Relaxed structures from a DFT study of the reaction SiH3CH3* → SiH2CH3* + H* on Ni/Si-terminated NiSi(111) precovered with 1.9 Me-amd per nm²

They can include metastable forms and reference structures, such as a clean host or a free molecule. Learned potentials proposed many of the starting structures, and made any amorphous part.

A slab (C12H27N6Ni56Si64), relaxed in rev-vdW-DF2 with the first 68 atoms held:
165
Lattice="12.7812 0 0 -2.3901 12.0786 0 0 0 25" pbc="T T F"
Si 12.391 1.375 6
Si 5.402 4.395 6
Si 11.195 7.415 6
Si 4.207 10.434 6
Ni 7.761 0.351 6.214
Ni 0.773 3.371 6.214
Ni 6.566 6.391 6.214
Ni -0.422 9.41 6.214
Si 2.795 2.331 6.349
Si 8.588 5.351 6.349
Si 1.6 8.37 6.349
Si 7.393 11.39 6.349
Si 8.068 2.721 6.425
Si 1.08 5.741 6.425
Si 6.873 8.76 6.425
Si -0.115 11.78 6.425
Ni 10.09 1.681 6.56
Ni 3.102 4.701 6.56
Ni 8.895 7.721 6.56
Ni 1.907 10.74 6.56
Si 5.46 0.657 6.774
Si 11.253 3.677 6.774
Si 4.265 6.697 6.774
Si 10.058 9.716 6.774
Ni 4.741 2.824 7.511
Ni 10.534 5.844 7.511
Ni 3.546 8.863 7.511
Ni 9.339 11.883 7.511
Ni 1.213 1.257 7.78
Ni 7.007 4.277 7.78
Ni 0.018 7.296 7.78
Ni 5.811 10.316 7.78
Si 7.483 0.404 8.517
Si 0.494 3.424 8.517
Si 6.288 6.443 8.517
Si -0.701 9.463 8.517
Ni 8.646 2.4 8.731
Ni 1.658 5.42 8.731
Ni 7.451 8.439 8.731
Ni 0.463 11.459 8.731
Si 10.668 1.36 8.866
Si 3.16 1.75 8.942
Si 3.68 4.379 8.866
Si 8.953 4.77 8.942
Si 9.473 7.399 8.866
Si 1.965 7.789 8.942
Si 2.485 10.419 8.866
Si 7.758 10.809 8.942
Ni 5.182 0.71 9.077
Ni 10.975 3.73 9.077
Ni 3.987 6.749 9.077
Ni 9.78 9.769 9.077
Si 6.345 2.706 9.291
Si -0.643 5.725 9.291
Si 5.15 8.745 9.291
Si -1.838 11.765 9.291
Ni -0.167 1.853 10.028
Ni 5.627 4.873 10.028
Ni -1.362 7.892 10.028
Ni 4.432 10.912 10.028
Ni 9.087 0.286 10.296
Ni 2.099 3.305 10.296
Ni 7.892 6.325 10.296
Ni 0.903 9.345 10.296
Si 8.368 2.453 11.033
Si 1.38 5.472 11.033
Si 7.173 8.492 11.033
Si 0.185 11.512 11.033
Ni 9.509 4.459 11.246
Ni 8.345 10.479 11.242
Ni 3.746 1.445 11.255
Ni 2.526 7.492 11.274
Si 5.763 0.368 11.414
Si 11.494 3.373 11.409
Si 4.032 3.822 11.443
Si 4.564 6.429 11.407
Si 9.861 6.791 11.45
Si 10.37 9.427 11.41
Si 11.024 0.751 11.485
Ni 6.032 2.732 11.542
Si 2.845 9.855 11.456
Ni -0.906 5.727 11.583
Ni 4.87 8.786 11.593
Ni -2.111 11.783 11.555
Si 1.471 1.698 11.71
Si 0.224 7.782 11.757
Si 6.045 10.784 11.794
Si 7.225 4.729 11.868
Ni 7.706 0.883 12.54
Ni 0.632 3.88 12.573
Ni 6.494 6.931 12.618
Ni -0.532 10.015 12.669
Ni 2.918 5.377 12.821
Ni 8.741 8.322 12.792
Ni 1.777 11.441 12.841
Ni 9.938 2.274 12.887
Si 9.248 4.373 13.623
Si 8.024 10.372 13.61
Ni 11.558 0.351 13.72
Si 3.386 1.392 13.661
Ni 4.47 3.47 13.67
Ni 10.438 6.412 13.68
Si 2.161 7.442 13.655
Ni 3.306 9.518 13.676
Ni 1.066 1.548 13.838
Si 6.473 2.393 13.844
Si 4.871 5.838 13.939
Ni -0.14 7.761 13.935
Si 10.639 8.794 13.937
Si 11.88 2.664 14.021
Si -0.175 5.523 14.005
Si 5.249 8.403 13.972
Ni 5.66 10.666 13.996
Si 3.732 11.909 14.011
Ni 6.898 4.709 14.149
Si 2.235 3.617 14.193
Si 8.203 6.624 14.223
Si 1.099 9.726 14.224
Si -1.609 11.384 14.166
Si 9.322 0.477 14.27
N 11.939 3.449 15.611
N 1.533 4.024 15.748
C 0.161 4.554 15.716
H 8.609 8.892 15.893
N 7.995 6.903 16.006
N 0.87 10.069 16.02
N -1.236 11.146 16.024
N 6.899 4.879 16.143
H 12.218 0.248 16.2
H 2.887 9.539 16.186
H 10.251 2.458 16.339
H 5.543 3.306 16.32
H 10.098 4.23 16.385
C 10.813 3.389 16.525
C 8.475 8.117 16.659
C -0.22 10.551 16.654
H 2.918 2.867 16.812
C 7.462 5.896 16.753
H -1.086 5.965 16.803
C 2.012 9.634 16.844
C 6.288 3.822 16.94
C -0.097 5.49 16.893
H 0.662 6.288 16.87
C -2.317 11.708 16.85
C 1.973 3.403 16.989
H 9.449 7.968 17.161
H 7.035 3.069 17.254
H 1.835 8.65 17.312
H 9.827 10.919 17.285
H 1.229 2.67 17.36
H 7.739 8.495 17.386
H 11.144 3.382 17.577
H 2.25 10.379 17.617
H 0.47 0.269 17.653
H 2.153 4.149 17.785
H 5.772 4.212 17.832
H -0.038 4.978 17.869
C -0.295 10.393 18.154
C 7.56 5.981 18.256
H 0.299 9.54 18.494
H -1.331 10.239 18.475
H 8.44 6.556 18.562
H 7.633 4.981 18.698
H 6.671 6.474 18.684
H 0.08 11.294 18.668
